Computed values

LuBi2O4Br (P4/mmm) was studied in DD-r²SCANH with spin-orbit coupling, where its excess of the least direct gap over the band gap by DD-r2SCANH equals 0.41 eV.
Within DD-r²SCANH with spin-orbit coupling, hexagonal BaSrO₂ (P6₃/mmc, No. 194) is found to have an excess of the least direct gap over the band gap by DD-r2SCANH of 0.03 eV.
Ti2GeO6 (P42/mnm) was studied in DD-r²SCANH with spin-orbit coupling, where its excess of the least direct gap over the band gap by DD-r2SCANH equals 0.00 eV.
Within DD-r²SCANH with spin-orbit coupling, trigonal Rb₂GeBr₆ (P-3m1, No. 164) is found to have an excess of the least direct gap over the band gap by DD-r2SCANH of 0.06 eV.
KAuTe2 (P4/mbm) was studied in DD-r²SCANH with spin-orbit coupling, where its excess of the least direct gap over the band gap by DD-r2SCANH equals 0.31 eV.
trigonal SrCu₂S₂ (P-3m1, No. 164) was studied in DD-r²SCANH with spin-orbit coupling, where its excess of the least direct gap over the band gap by DD-r2SCANH equals 0.00 eV.
Within DD-r²SCANH, rhombohedral Sc₂(BO₃)F₃ (R32, No. 155) is found to have an excess of the least direct gap over the band gap by DD-r2SCANH of 0.00 eV.
monoclinic Sr₂GaTaO₆ (C2/m, No. 12) was studied in DD-r²SCANH with spin-orbit coupling, where its excess of the least direct gap over the band gap by DD-r2SCANH equals 0.00 eV.
Within DD-r²SCANH with spin-orbit coupling, Li2CdSiS4 (Pmn21) is found to have an excess of the least direct gap over the band gap by DD-r2SCANH of 0.03 eV.
elpasolite Cs₂NaBiF₆ was studied in DD-r²SCANH with spin-orbit coupling, where its excess of the least direct gap over the band gap by DD-r2SCANH equals 0.42 eV.
Within DD-r²SCANH with spin-orbit coupling, vacancy-ordered double perovskite Rb₂SnBr₆ is found to have an excess of the least direct gap over the band gap by DD-r2SCANH of 0.00 eV.
orthorhombic TaSbO₄ (Pna2₁, No. 33) was studied in DD-r²SCANH with spin-orbit coupling, where its excess of the least direct gap over the band gap by DD-r2SCANH equals 0.00 eV.